Simulation summary

Q: What does GGA-PBEsol give for In2ZrCl6 (001) (space group C2/m) (slab thickness = 17.2 Å)?
A: The average nearest-neighbor distance is 2.595 Å, the film thickness t from the outermost nuclear positions is 14.60 Å and the minimum interatomic distance is 2.448 Å.

Q: What does HSE06 hybrid DFT give for AuGaSe2 (010) (space group Pna2_1) (slab thickness = 8.5 Å)?
A: The average nearest-neighbor distance is 2.407 Å, the film thickness t from the outermost nuclear positions is 8.102 Å and the minimum interatomic distance is 2.375 Å.